Calculated properties

Q: What does GGA-PBEsol give for Rb2AgTlF6 (C2/m, No. 12) (-2% axial strain in the [100] direction)?
A: The strain energy is 0.743 meV atom⁻¹ and the longitudinal stress in uniaxial tension (+) or compression (−) is -0.563 GPa.

Task: estimate the r²SCAN result for AgCu2F4 (P-42m) (at 1 GPa).
Answer: density of states N(E) averaged over approximately E_F ± 0.2 eV 0.479 states/eV per atom, near-E_F spin polarization -100 % and maximum local spin moment 0.428 μ_B

Q: What does SOGGA11 give for MnNi5Cu6 (Immm, No. 71) (under an applied pressure of 6 GPa)?
A: The density of states N(E) averaged over approximately E_F ± 0.4 eV is 1.048 states/eV per atom, the near-E_F spin polarization is -10.73 % and the maximum local spin moment is 3.240 μ_B.

Q: What does OFR2 give for CuS (C2/m)?
A: The density of states N(E) averaged over approximately E_F ± 0.2 eV is 0.371 states/eV per atom and the average Fermi velocity is 4.783 10⁵ m/s.

Q: What does GGA-PBEsol give for Pd5Au (P4/mmm)?
A: The V/N is 14.9 Å³/atom.

Task: estimate the PET-OMat-S (machine-learned potential) result for Ni5CuGe2 (R-3m).
Answer: ΔH_f -0.20 eV/atom

Q: What does GGA-PBEsol give for GaAl3P3Bi (R3m, No. 160)?
A: The Hill shear modulus is 37.22 GPa, the VRH Young's modulus is 95.07 GPa, the elastic constant C11 is 129.0 GPa, the elastic constant C12 is 45.84 GPa and the elastic constant C13 is 40.05 GPa.

Q: What does AM05 give for KBaP (F-43m, No. 216)?
A: The m_e* is 0.26 m_e.

Task: estimate the LDA result for KMgBiCl6 (P312) (at 3 GPa).
Answer: V/N 24.6 Å³/atom

Q: What does r²SCAN give for FeZn7 (Fm-3m, No. 225)?
A: The density of states N(E) averaged over approximately E_F ± 0.2 eV is 0.280 states/eV per atom, the near-E_F spin polarization is -7.00 % and the maximum local spin moment is 2.712 μ_B.

Q: What does r²SCAN give for Nb15Co (Cmmm) (+1.6% uniaxial strain along [010])?
A: The V/N is 17.5 Å³/atom.

Task: estimate the MACE-MPA-0 (machine-learned potential) result for Ti4CdAg (Pmmn, No. 59).
Answer: Hill shear modulus 33.13 GPa, VRH Young's modulus 89.60 GPa, Poisson's ratio (Voigt–Reuss–Hill average) 0.352, polycrystalline longitudinal sound velocity 4.764 km s⁻¹, polycrystalline transverse sound velocity 2.275 km s⁻¹ and Debye temperature from elastic constants 291.7 K